Q: What does PBEsol give for the perovskite polymorph of NaTaO3 ((001)-oriented film under +2% biaxial strain, monoclinic Cm phase, pseudocubic axes with a ≤ b) (remark: not checked against measurements)?
A: The average Ta polar off-centering along a is 0.077 Å, the mean polar displacement Δ_Ta along b is 0.043 Å and the avg. Ta polar shift ∥ c is 0.000 Å.